DFT results

crystal  case  theory  remark  result
zero-bias MIM junction of FE ZrO2(001) (Pca2_1) with W(110) on both sides  8 cation planes thick, bcc W strained to fit the film, abrupt single-domain model, polarization counted from cubic fluorite, with 1/2 O added for each outermost cation at its top interface, at the bottom electrode  PBEsol on r2SCAN+rVV10 geometries  the same calculation in r2SCAN+rVV10 missed its lab check; includes any change in the interface's bonding  change in electron Schottky barrier height on polarization reversal (P away from minus toward the electrode) -0.35 eV
zero-bias MIM junction of FE ZrO2(001) (Pca2_1) with Mo(110) on both sides  8 cation planes thick, bcc Mo strained to fit the film, abrupt single-domain model, polarization counted from cubic fluorite, with 1/2 O removed and 1/2 N added for each outermost cation at its top interface, at the bottom electrode  r2SCAN+rVV10  this method missed its lab check; includes any change in the interface's bonding  change in electron Schottky barrier height on polarization reversal (P away from minus toward the electrode) -0.04 eV; screening length λ_eff -0.003 Å
a shorted capacitor of wurtzite Al0.67Sc0.33N (0001) between Mo(110) electrodes  8 cation planes thick, ordered alloy with zigzag chains of the rarer cation, bcc Mo strained to fit the film, abrupt single-domain model, with Sc in place of all the outermost cations at its top interface, at the top electrode  TASK on r2SCAN+rVV10 geometries  the same calculation in r2SCAN+rVV10 missed its lab check; carriers spilled into the film in r2SCAN+rVV10, so barriers and fields reflect a pinned band edge, not the interface; includes any change in the interface's bonding  change in electron Schottky barrier height on polarization reversal (P away from minus toward the electrode) -3.10 eV
FE PbTiO3 (tetragonal, P4mm, (001) orientation) contacted on both sides by VN(001) electrodes shorted together  16 cation planes thick, ending in TiO2 below and PbO above, rock-salt VN strained to fit the film, abrupt single-domain model, at the top electrode  r2SCAN+rVV10  this method missed its lab check; the electrode is strained by up to 5.3%; sensitive to spin; carriers spilled into the film in r2SCAN+rVV10, so barriers and fields reflect a pinned band edge, not the interface; electrons in the film probably pin an interface's barrier; sensitive to the k-mesh; includes any change in the interface's bonding  change in electron Schottky barrier height on polarization reversal (P away from minus toward the electrode) -0.06 eV
a shorted capacitor of wurtzite AlN (0001) between Ti-ended TiN(111) electrodes  8 cation planes thick, rock-salt TiN strained to fit the film, abrupt single-domain model, with 1/3 N removed for each outermost cation at its top interface, at the bottom electrode  PBEsol with a finer k-mesh on r2SCAN+rVV10 geometries  the same calculation in r2SCAN+rVV10 missed its lab check; sensitive to spin; includes any change in the interface's bonding  change in electron Schottky barrier height on polarization reversal (P away from minus toward the electrode) -0.27 eV
zero-bias MIM junction of FE HfO2(001) (Pca2_1) with Ru(0001) on both sides  thickness 8 cation layers, hcp-Ru strained to the film's in-plane lattice, single domain, abrupt interfaces, cubic fluorite as the polarization reference  LDA on r2SCAN+rVV10 geometries  the same calculation in r2SCAN+rVV10 missed its lab check; the electrode is strained by up to 6.4%; includes any change in the interface's bonding  change in electron Schottky barrier height on polarization reversal (P away from minus toward the electrode) -0.46 eV
short-circuited TiN(111)/Pca2_1-Hf0.5Zr0.5O2(001)/TiN(111) heterostructure with each electrode terminated by its Ti plane  8 cation planes thick, ordered alloy, rock-salt TiN strained to fit the film, abrupt single-domain model, polarization counted from cubic fluorite, with 1/2 F added for each outermost cation at its top interface, at the top electrode  spin-polarized r2SCAN+rVV10 on geometries relaxed without spin  the same calculation in r2SCAN+rVV10 missed its lab check; sensitive to spin; includes any change in the interface's bonding  change in electron Schottky barrier height on polarization reversal (P away from minus toward the electrode) -0.13 eV
shorted Hf0.5Zr0.5O2 FeCAP (Pca21 phase, (001) orientation) with RuAl(110) on both sides  8 cation planes thick, ordered alloy, CsCl-type RuAl strained to fit the film, abrupt single-domain model, polarization counted from cubic fluorite, with 1/2 O removed for each outermost cation at its top interface, at the bottom electrode  LDA on r2SCAN+rVV10 geometries  the same calculation in r2SCAN+rVV10 missed its lab check; includes any change in the interface's bonding  change in electron Schottky barrier height on polarization reversal (P away from minus toward the electrode) -0.12 eV
zero-bias MIM junction of FE Hf0.5Zr0.5O2(001) (Pca2_1) with Mo(110) on both sides  8 cation planes thick, ordered alloy, bcc Mo strained to fit the film, abrupt single-domain model, polarization counted from cubic fluorite, with 1/2 O removed and 1/2 N added for each outermost cation at its top interface, at the bottom electrode  RPBE on r2SCAN+rVV10 geometries  the same calculation in r2SCAN+rVV10 missed its lab check; includes any change in the interface's bonding  change in electron Schottky barrier height on polarization reversal (P away from minus toward the electrode) 0.03 eV
a shorted capacitor of polar (Pca21) ZrO2 (001) between Ti-ended TiN(111) electrodes  8 cation planes thick, rock-salt TiN strained to fit the film, abrupt single-domain model, polarization counted from cubic fluorite, with 1/2 O removed for each outermost cation at its top interface, at the bottom electrode  spin-polarized r2SCAN+rVV10 on geometries relaxed without spin  the same calculation in r2SCAN+rVV10 missed its lab check; a band edge is near the Fermi level in r2SCAN+rVV10, so carriers may spill into the film; electrons in the film probably pin an interface's barrier; includes any change in the interface's bonding  change in electron Schottky barrier height on polarization reversal (P away from minus toward the electrode) 0.24 eV
Rh(111)/Pca2_1-Hf0.5Zr0.5O2(111)/Rh(111) junction in short circuit  6 cation planes thick, ordered alloy, fcc Rh strained to fit the film, abrupt single-domain model, polarization counted from cubic fluorite, with 1/2 O removed and 1/2 N added for each outermost cation at its top interface, at the bottom electrode  PBEsol on r2SCAN+rVV10 geometries  the same calculation in r2SCAN+rVV10 missed its lab check; includes any change in the interface's bonding  change in electron Schottky barrier height on polarization reversal (P away from minus toward the electrode) -0.16 eV
a shorted capacitor of polar (Pca21) HfO2 (001) between Nb(110) electrodes  8 cation planes thick, bcc Nb strained to fit the film, abrupt single-domain model, polarization counted from cubic fluorite  LDA on r2SCAN+rVV10 geometries  the same calculation in r2SCAN+rVV10 missed its lab check; includes any change in the interface's bonding  change in electron Schottky barrier height on polarization reversal (P away from minus toward the electrode) -0.47 eV
W(110)/w-Al0.67Sc0.33N(0001)/W(110) capacitor in short circuit  8 cation planes thick, ordered alloy with zigzag chains of the rarer cation, bcc W strained to fit the film, abrupt single-domain model, with 1 N added for each outermost cation at its top interface, at the bottom electrode  TASK on r2SCAN+rVV10 geometries  the same calculation in r2SCAN+rVV10 missed its lab check; an electrode reconstructed; includes any change in the interface's bonding  change in electron Schottky barrier height on polarization reversal (P away from minus toward the electrode) -0.36 eV
FE Hf0.5Zr0.5O2(001) (Pca2_1) between Si-terminated CoSi2(001) plates with no voltage across them  8 cation planes thick, ordered alloy, fluorite-type CoSi2 strained to fit the film, abrupt single-domain model, polarization counted from cubic fluorite, with 1/2 O removed for each outermost cation at its top interface, at the top electrode  PBEsol with a finer k-mesh on r2SCAN+rVV10 geometries  the same calculation in r2SCAN+rVV10 missed its lab check; the electrode is strained by up to 5.1%; includes any change in the interface's bonding  change in electron Schottky barrier height on polarization reversal (P away from minus toward the electrode) 0.37 eV